First-principles data

When a surface Rh atom (bonded to 9 Rh, and to O of the adsorbate; 0.1 Å above the adsorbate-free surface's top heavy atom) beside intact adsorbed SiMe3(OMe) on Rh(111) (clean surface) (surface concentration Γ = 1.01 nm⁻²) is calculated with r²SCAN+rVV10, the shortest Rh–Rh bond length is 2.69 Å, the longest Rh–Rh bond is 2.72 Å and the surface–adsorbate Rh–O bond length is 2.31 Å.